{"compound": "Si₃N₄ on polar GaN surfaces", "system": "N atom (bonded to 2 Si at 1.73 to 1.76 Å and 1 Ga at 1.98 Å; 0.0 Å from the defect's centre; 1.3 Å into the amorphous Si3N4 from the interface at the Ga face (0001) of GaN) at an N dangling bond (backed by two Si and one Ga) (charge +1; 1.3 Å into the amorphous Si3N4 from the interface at the Ga face (0001) of GaN) in a stack", "method": "PBEsol ΔSCF on HSE06 geometries", "remark": "atoms' shifts narrowly missed their lab check; one small model of the interface; includes a wider rearrangement of the stack; includes this model's interface dipole", "N 1s binding energy shift referenced to the average in the interior of defect-free GaN [eV]": 0.32, "N 1s ΔBE (initial-state part, ref. mean BE inside GaN without the defect) [eV]": -0.08, "final-state contribution to the N 1s binding-energy shift relative to the mean line inside defect-free GaN [eV]": 0.40}
{"compound": "fluorinated monoclinic HfO₂(-111) with a surface F density of 18.3 × 10¹⁴ cm⁻²", "system": "N atom (bonded to 2 C and Zr; one of 2 alike) of intact adsorbed Zr(NMe2)4, coverage 0.76 × 10¹⁴ cm⁻²", "method": "r2SCAN ΔSCF on r2SCAN+rVV10 geometries", "remark": "not checked against measurements; the surface is metastable, as it has a lower form; a bond of the surface opens", "binding-energy shift of the N 1s photoelectron peak relative to the N site bonded to 2 C and Zr in the gas-phase TDMAZ precursor [eV]": 1.55, "initial-state term of the N 1s BE shift against N bonded to 2 C and Zr in tetrakis(dimethylamido)zirconium(IV) vapour [eV]": 2.49, "final-state component of the N 1s XPS shift relative to N with 2 C and Zr neighbors in gaseous tetrakis(dimethylamido)zirconium [eV]": -0.94}
{"compound": "bare AlN(10-10)", "system": "surface N atom (bonded to 3 Al, and to Pt of the adsorbate; 0.1 Å above the adsorbate-free surface's top heavy atom; one of 2 alike) beside adsorbed Pt(MeCp)Me3 (with a ligand detached from its metal), coverage 1.08 per nm²", "method": "r2SCAN ΔSCF on r2SCAN+rVV10 geometries", "remark": "its lab check passed, but had no case like this; partly dissociated, with a bond stretched by over 18%", "N 1s relative binding energy (substrate line set to zero) [eV]": -0.26, "N 1s CLS in the initial-state approximation, relative to the substrate peak [eV]": 0.04, "final-state (screening) contribution to the N 1s binding energy shift from the substrate line [eV]": -0.30}
{"compound": "bare Si(100), with buckled dimers (p(2×2))", "system": "N atom (in C8H21N2Si; bonded to H, C and Si) of reacted SiH2(NHtBu)2 (split into C8H21N2Si (on Si) and H (on Si)), coverage 0.42 per nm²", "method": "PBEsol ΔSCF on r2SCAN+rVV10 geometries", "remark": "not checked against measurements; other products may be lower", "core-level N 1s binding-energy shift (relative to N bonded to H, C and Si in gaseous SiH2(NHtBu)2) [eV]": 0.20}
{"compound": "β-Si₃N₄(0001) slab terminated by 6.0 NH₂ and 6.0 NH per square nanometer of surface", "system": "N atom (in BClH3N2; bonded to H, B and N) of the adsorbed product of the step N-BCl2* + N2H4 → N-BCl(NHNH2)* + HCl (earlier: BCl3 binds at N-H and loses Cl as HCl), coverage 0.67 × 10¹⁴ cm⁻²", "method": "r2SCAN ΔSCF on r2SCAN+rVV10 geometries", "remark": "not checked against measurements; the product may have lower forms", "ΔBE(N 1s) vs. N bonded to 2 H and N in N₂H₄(g) [eV]": -2.52, "initial-state contribution to the N 1s core-level shift relative to N bonded to 2 H and N in gas-phase N₂H₄ [eV]": -0.57, "N 1s final-state shift vs. N with 2 H and one N as nearest neighbors in N₂H₄ vapor [eV]": -1.95}
{"compound": "structurally distorted (100)-oriented cubic TaN with a bare surface", "system": "N atom (bonded to 2 C and Hf, and to Ta of the surface; one of 3 alike) of intact adsorbed HfCp(NMe2)3, coverage 0.65 × 10¹⁴ cm⁻²", "method": "PBEsol ΔSCF on r2SCAN+rVV10 geometries", "remark": "not checked against measurements; the thin slab distorts; the surface is metastable, as it has a lower form; the slab is probably too thin, so it may be 0.4 eV off; a bond of the surface opens", "core-level N 1s binding-energy shift (relative to N bonded to 2 C and Hf in gaseous HfCp(NMe2)3, a mean over 3 such atoms, after adding the adsorbate-free surface's work function) [eV]": -0.50}
{"compound": "bare Cu(111) slab", "system": "N atom (in C6H14N; bonded to 2 C, and to 2 Cu of the surface) of the adsorbed product of the step SiH3(NiPr2) → SiH3* + NiPr2*, coverage 1.14 × 10¹⁴ cm⁻²", "method": "PBEsol ΔSCF on r2SCAN+rVV10 geometries", "remark": "not checked against measurements; the product may have lower forms", "ΔBE(N 1s) vs. N bonded to 2 C and Si in SiH₃(NiPr₂)(g) (adsorbate-free surface work function added) [eV]": -1.35}
{"compound": "hydroxylated monoclinic ZrO2(-111), with 4.5 bridging OH per nm²", "system": "N atom (bonded to 2 C and Sn; one of 2 alike) of intact adsorbed Sn(NMe2)4, coverage 0.75 per nm²", "method": "HSE06 ΔSCF on r2SCAN+rVV10 geometries", "remark": "not checked against measurements; a bond of the surface opens", "ΔBE(N 1s) relative to N bound to 2 C and Sn in TDMASn vapor [eV]": -1.32}
{"compound": "α-cristobalite SiO₂(101) with 4.9 Q³ silanols/nm²", "system": "N atom (in C9H17HfN2; bonded to 2 C and Hf; accepting an H bond from O; one of 2 alike) of the adsorbed product of the step O-H* + HfCp(NMe2)3 → O-Hf(C5H5)(NMe2)2* + HNMe2, coverage 0.61 × 10¹⁴ cm⁻²", "method": "HSE06 ΔSCF on r2SCAN+rVV10 geometries", "remark": "not checked against measurements; the product may have lower forms", "core-level N 1s binding-energy shift relative to N bonded to 2 C and Hf in gaseous HfCp(NMe2)3, a mean over 3 such atoms [eV]": 0.70}
{"compound": "bare Al(111) slab", "system": "N atom (in N2, which has no bond to the surface; bonded to N; one of 2 alike) of reacted N2O (split into N2 (with no bond to the surface) and O (on Al)), coverage 0.91 × 10¹⁴ cm⁻²", "method": "r2SCAN ΔSCF on r2SCAN+rVV10 geometries", "remark": "not checked against measurements; other products may be lower; a charge-transfer final state, so the main line may lie higher", "N 1s XPS BE shift (ref. N bonded to N in N₂O gas, adsorbate-free surface WF added) [eV]": -3.82, "final-state term of the N 1s CLS (ref. N bound to N in gas-phase N₂O, adsorbate-free surface WF added) [eV]": -4.09}
{"compound": "a-Ta₂O₅ with OH coverage of 4.7 nm⁻²", "system": "N atom (in C4H14N2OZr; bonded to H, 2 C and Zr; donating an H bond to O) of the adsorbed product of the step O-Zr(NMe2)3* + H2O → O-Zr(NMe2)2(OH)* + HNMe2 (earlier: Zr(NMe2)4 binds at O-H and loses NMe2 as HNMe2), coverage 0.79 × 10¹⁴ cm⁻²", "method": "r2SCAN ΔSCF on r2SCAN+rVV10 geometries", "remark": "not checked against measurements; one small patch, and a learned potential made the glass; the surface is metastable, as it has a lower form; one NMe2 had taken a further hydrogen beforehand, which the equation doesn't show; the product may have lower forms", "binding-energy shift of the N 1s photoelectron peak relative to the N site bonded to 2 C and Zr in the gas-phase TDMAZ precursor [eV]": 1.88, "initial-state term of the N 1s BE shift against N bonded to 2 C and Zr in tetrakis(dimethylamido)zirconium(IV) vapour [eV]": 2.21, "final-state component of the N 1s XPS shift relative to N with 2 C and Zr neighbors in gaseous tetrakis(dimethylamido)zirconium [eV]": -0.33}
{"compound": "Si₃N₄ on polar Al₀.₂₅Ga₀.₇₅N surfaces", "system": "N atom (bonded to 2 Si at 1.72 to 1.77 Å and 1 Ga at 1.96 Å; 0.0 Å from the defect's centre; 1.3 Å into the amorphous Si3N4 from the interface at the metal face (0001) of Al0.25Ga0.75N) at an N dangling bond (backed by two Si and one Ga) (charge -1; 1.3 Å into the amorphous Si3N4 from the interface at the metal face (0001) of Al0.25Ga0.75N) in a stack", "method": "HSE06 ΔSCF", "remark": "atoms' shifts narrowly missed their lab check; one small model of the interface", "N 1s BE shift vs. the same atom without the defect [eV]": -2.12}
{"compound": "(010)-oriented β-Ga₂O₃ with a hydroxylated surface (terminal OH: 5.8 × 10¹⁴ cm⁻², bridging OH: 5.8 × 10¹⁴ cm⁻²)", "system": "N atom (in C4H13N2OSn; bonded to 2 C and Sn) of the adsorbed product of the step O-Sn(NMe2)3* + H2O → O-Sn(NMe2)2(OH)* + HNMe2 (earlier: Sn(NMe2)4 binds at O-H and loses NMe2 as HNMe2), coverage 0.73 × 10¹⁴ cm⁻²", "method": "PBEsol ΔSCF on r2SCAN+rVV10 geometries", "remark": "not checked against measurements; the product may have lower forms", "ΔBE(N 1s) relative to N bound to 2 C and Sn in TDMASn vapor [eV]": -0.32}
{"compound": "clean anatase TiO₂(101) surface", "system": "N atom (bonded to 2 C and Si, and to Ti of the surface) of intact adsorbed SiMe3(NMe2), coverage 0.86 × 10¹⁴ cm⁻²", "method": "HSE06 ΔSCF on r2SCAN+rVV10 geometries", "remark": "not checked against measurements", "XPS chemical shift of N 1s with respect to N bonded to 2 C and one Si in gaseous (dimethylamino)trimethylsilane [eV]": 0.63}